Computed values

cubic BN (F-43m) with C on 3.12% of the B sites (2.7×10²¹ cm⁻³), periodic array of neutral dopants, at the undoped r2SCAN lattice, site symmetry 3m, no spin-orbit coupling | LAK on r2SCAN geometries (remark: not checked against measurements; the valence band edge is ill-defined) | calculated mean energy of the majority-spin C p level in the gap above the valence band edge: 3.52 eV | calculated bottom of the majority-spin carbon p level in the gap above the valence band edge: 3.27 eV | calculated highest energy of the majority-spin C p-like gap state above the top of the valence band: 3.64 eV | electron occupancy of the spin-up (majority) C p level in the gap: 100 % | fraction of the majority-spin C p in-gap state localized on C: 46 %